First-principles data

At the PBEsol level, hexagonal ScAuSn (P-6m2) (remark: without LO-TO splitting) shows a highest phonon wavenumber at q = 0 (without LO–TO splitting) of 197 cm⁻¹.